P4O7Se (space group P-1, no. 2) by r2SCAN+rVV10 => ΔEf -1.7 eV/atom
Mn-Ga compound MnGa3 (space group Pm-3m, no. 221) by r²SCAN => ΔEf 0.0 eV/atom
Zr-Ir-Zn compound ZrIrZn (space group Cmcm, no. 63) by r²SCAN => cell volume per atom 17 A^3/atom
TlPaO3 (space group Pm-3m) by r²SCAN => density 9.57 g/cm3, energy above the convex hull of competing phases -44 meV per atom, energy of cohesion 6.34 eV/atom
AlSe (aluminum monoselenide) (space group R3m, no. 160) by AFQMC on cohesion (against r2SCAN+rVV10) => AFQMC correction to the cohesive energy -0.05 eV/atom
LaFe9Si4 (space group I4/mcm) by r²SCAN => magnetic moment 1.5 Bohr magnetons per atom
thorium osmium carbide Th3OsC3 (space group P4/mmm, no. 123) by r²SCAN => ΔEf -0.3 eV/atom
gallium niobium vanadium oxide GaNb2VO8 (space group P21212, no. 18) by r²SCAN => density 5.63 g/cm3, energy above the convex hull of competing phases 27 meV per atom, energy of cohesion 6.26 eV/atom
lithium nickel aluminum oxide LiNi3AlO5 (space group Cm, no. 8), (31-2)-oriented surface by r2SCAN+U => γ_surf 1.1 J m-2
barium tantalum oxide Ba2Ta5O9 (space group P4/mmm, no. 123) by r²SCAN => ΔEf -2.8 eV/atom
RuN (ruthenium nitride) (space group F-43m, no. 216) by derived from VASP (r2SCAN) and from the RPA on formation and cohesion (on r2SCAN's orbitals) => random-phase approximation energy of formation relative to the DFT value 0.26 eV/atom
strontium magnesium phosphide SrMg2P2 (space group P-3m1, no. 164), (10-11)-oriented surface by r²SCAN => IP 3.9 eV